Calculated properties

Y6Pt2Te3Se [C2/m] by HSE06 => computed electronic band gap 0.00 eV
MnGe4Se5 [I4] by r2SCAN => formation enthalpy -0.29 eV atom⁻¹
La6PtGa2 [P-62m] by r2SCAN => La 5d PDOS at EF (states/eV/La atom) 0.71, La 4f PDOS at EF (states/eV/La atom) 0.086, Pt 5d PDOS at EF (states/eV/Pt atom) 0.15, Ga 4s PDOS at EF (states/eV/Ga atom) 0.011, Ga 4p PDOS at EF (states/eV/Ga atom) 0.24
SiTeSe [C2/m] by r2SCAN+rVV10 => density of states at the Fermi level 0.35 per eV per atom
LaPd2In4 [Pnma] by r2SCAN => La 5d PDOS at EF (states/eV/La atom) 0.56, La 4f PDOS at EF (states/eV/La atom) 0.096, Pd 4d PDOS at EF (states/eV/Pd atom) 0.16, In 5s PDOS at EF (states/eV/In atom) 0.058, In 5p PDOS at EF (states/eV/In atom) 0.31
CoRhSb2 [P-3m1] by r2SCAN => bulk modulus K 126 GPa
LaCoH6 [R-3m] by r2SCAN shifted to the HSE06 gap => long-wavelength refractive index 2.38, high-frequency dielectric constant ε∞ 5.68, index of refraction at 589 nm 2.50, long-wavelength refractive-index anisotropy 0.030, double refraction for 589 nm light 0.040, Abbe's number 16
RaCo2(AsO4)2 [R-3] by HSE06 => computed electronic band gap 3.67 eV
glaserite-type Rb3Lu(PO4)2 by r2SCAN => electron effective mass mn* (density of states) 0.46 m₀, conduction band effective density of states Nc at 300 K 7.7e+18 cm⁻³, energy offset of the second conduction band from the first 0.77 eV, hole effective mass 5.4 m₀, density of states effective mass of holes 10 m₀, effective valence band density of states (300 K) 8e+20 cm⁻³
HfRhAl5 [P4/mmm] by r2SCAN => cell volume per atom 16.6 Å^3/atom
Tb3Ga2 [I4/mcm] by r2SCAN => Tb 5d PDOS per atom integrated over occupied states 2.0, occupied Tb 5d band centre relative to EF -1.54 eV, Ga 4s PDOS per atom integrated over occupied states 1.2, occupied Ga 4s band centre relative to EF -6.02 eV, Ga 4p PDOS per atom integrated over occupied states 2.5, occupied Ga 4p band centre relative to EF -1.43 eV
Na2BaU2S7 [I4/mmm] by r2SCAN+rVV10 shifted to the HSE06 gap => long-wavelength refractive index 2.59, high-frequency dielectric constant ε∞ 6.68, index of refraction at 589 nm 3.53, long-wavelength refractive-index anisotropy 0.015, double refraction for 589 nm light 0.654, optical absorption edge at 1 μm⁻¹ (direct transitions only) 2.03 eV
K2CaCd2O4 [C2/m] by r2SCAN => me* (18° from c*) 0.31 m₀, effective mass mn* for electrons 18° away from the a axis 0.72 m₀, b-axis electron effective mass 0.82 m₀
NpCCl [C2/m] by r2SCAN+rVV10 => electron effective mass m* 1.60 m₀
Tl3AgI5 [P-62c] by r2SCAN+rVV10 => electric field gradient Vzz at Ag 1.24 ×10²¹ V/m², quadrupole asymmetry parameter for silver 0.00
Ba4CaMn2O9 [P321] by r2SCAN+U shifted to the HSE06 gap => optical absorption edge at 1 μm⁻¹ (direct transitions only) 4.18 eV, computed absorption threshold measured from the band-gap energy 0.06 eV, optical absorption edge at 10 μm⁻¹ (direct transitions only) 4.28 eV, coefficient of direct absorption for 589 nm light 0.00 per μm, maximum theoretical PV efficiency for a 0.5-micrometer-thick absorber (direct absorption only) 0.0 %